Calculations on interstitial C in diamond-cubic Ge [Fd-3m] (at the measured lattice, charge +1, spin 1/2, about C2v symmetry, nucleus: Ge with 1 C at 1.86 Å and 2 Ge at 2.39 Å, 1.86 Å from the atom with the most spin) with hybrid DFT (HSE06) (remark: the isotropic part lacks core polarization) yield an a$_{iso}$(⁷³Ge) of 15.3 MHz and a uniaxial part (A∥ − A$_{iso}$)/2 of the Ge-73 hyperfine tensor of 0.37 MHz.